Computed values

Crystal  Symmetry  System  Theory  Result
vacancy-ordered double perovskite Cs2WCl6  Fm-3m  -  PBEsol  density of states within about 0.2 eV of the Fermi level 1.299 states/eV per atom; shear modulus (Hill average) 6.35 GPa; Young's modulus (Hill average) 16.25 GPa; elastic constant C11 18.85 GPa; elastic constant C12 9.08 GPa; elastic constant C44 7.56 GPa
Zr2TaHfN4  P-6m2, #187  -  PBE  density of states within about 0.2 eV of the Fermi level 0.362 states/eV per atom
C15 LaNi2  -  -  r2SCAN  density of states within about 0.2 eV of the Fermi level 0.558 states/eV per atom
face-centered cubic Hf  -  -  optB86b-vdW  density of states within about 0.2 eV of the Fermi level 1.444 states/eV per atom; mean Fermi velocity 4.724 10⁵ m/s; Drude plasma energy (mean over directions) 6.520 eV; resistivity times mean free path, ρλ (mean over directions) 5.987 10⁻¹⁶ Ω m²; energy relative to the hcp structure 70.29 meV/atom
TiHfCAs  P3m1, #156  -  LDA  density of states within about 0.2 eV of the Fermi level 0.746 states/eV per atom; mean Fermi velocity 2.617 10⁵ m/s
TaMo2  I4/mmm, #139  -  r2SCAN  density of states within about 0.2 eV of the Fermi level 0.403 states/eV per atom; mean Fermi velocity 8.135 10⁵ m/s; Drude plasma energy (mean over directions) 6.947 eV; Drude plasma energy (in the basal plane) 7.181 eV; Drude plasma energy (along c) 6.454 eV; resistivity times mean free path, ρλ (mean over directions) 9.273 10⁻¹⁶ Ω m²
CsCl-type RhAl  -  -0.5% strain applied along the [111] axis  PBEsol  density of states within about 0.2 eV of the Fermi level 0.257 states/eV per atom; mean Fermi velocity 5.272 10⁵ m/s; Drude plasma energy (mean over directions) 4.928 eV; Drude plasma energy (in the basal plane) 4.939 eV; Drude plasma energy (along c) 4.905 eV; resistivity times mean free path, ρλ (mean over directions) 16.86 10⁻¹⁶ Ω m²
PbSn2  Fm-3m, #225  -  SCAN  density of states within about 0.2 eV of the Fermi level 0.438 states/eV per atom
δ-AuSn  P6_3/mmc, #194  -  r2SCAN  density of states within about 0.2 eV of the Fermi level 0.307 states/eV per atom; mean Fermi velocity 11.86 10⁵ m/s
AuCu3-type ScGa3  -  -  PBEsol  density of states within about 0.2 eV of the Fermi level 0.432 states/eV per atom; Drude plasma energy (mean over directions) 6.997 eV; resistivity times mean free path, ρλ (mean over directions) 8.808 10⁻¹⁶ Ω m²
WC-type NbN  P-6m2  +2% biaxial strain in the (11-20) plane  r2SCAN  density of states within about 0.2 eV of the Fermi level 0.070 states/eV per atom; energy relative to the unstrained cell 19.52 meV/atom; mean in-plane stress, positive in tension 14.10 GPa
ZrMoC2  P-6m2, #187  -  r2SCAN  density of states within about 0.2 eV of the Fermi level 0.149 states/eV per atom; Drude plasma energy (mean over directions) 3.068 eV; Drude plasma energy (in the basal plane) 2.606 eV; Drude plasma energy (along c) 3.828 eV; resistivity times mean free path, ρλ (mean over directions) 29.23 10⁻¹⁶ Ω m²; resistivity times mean free path, ρλ (in the basal plane) 40.70 10⁻¹⁶ Ω m²